First-principles data

Q: What does HSE06 give for AlAs4Ca3Na3 (P63mc, No. 186)?
A: The calculated direct band gap is 1.60 eV, the mass density is 3.10 g/cm3 and the decomposition energy (negative if stable) is -32 meV per atom.

Task: estimate the HSE06 result for NiO4V (C2/m, No. 12).
Answer: calculated direct band gap 2.08 eV, mass density 4.33 g/cm3 and decomposition energy (negative if stable) 165 meV per atom

Q: What does HSE06 give for BaF4Sr (I41/amd, No. 141)?
A: The calculated direct band gap is 8.92 eV.

Task: estimate the HSE06 result for BiGd3O3 (C2/m, No. 12).
Answer: calculated direct band gap 0.96 eV

Q: What does HSE06 give for SrP (P-62m)?
A: The calculated direct band gap is 1.86 eV.

Q: What does HSE06 give for Mg2SiO4 (P-3m1)?
A: The calculated direct band gap is 6.67 eV.
Experimentally, Mg2SiO4 (forsterite, Pnma) has an optical gap of 7.5 eV (single crystal, onset of absorption, possibly excitonic, band gap may be higher, optical transmission).

Task: estimate the HSE06 result for BeI4Li2 (I-4, No. 82).
Answer: calculated direct band gap 4.94 eV and calculated band gap including spin-orbit coupling 4.58 eV

Task: estimate the HSE06 result for Al2O6Sr3 (I4/mmm, No. 139).
Answer: calculated direct band gap 3.86 eV
When Al2O6Sr3 (Pa-3) is measured, the band gap is 6.3 eV.

Q: What does HSE06 give for Li3BN2 (I41/amd)?
A: The calculated direct band gap is 4.51 eV.

Q: What does HSE06 give for O8P2SrZr (P-1, No. 2)?
A: The calculated direct band gap is 6.16 eV.

Q: What does HSE06 give for C16H15N3 (P-1, No. 2)?
A: The calculated direct band gap is 3.07 eV.

Task: estimate the r2SCAN result for GeS4Zn2 (Pmn21, No. 31).
Answer: calculated direct band gap 2.87 eV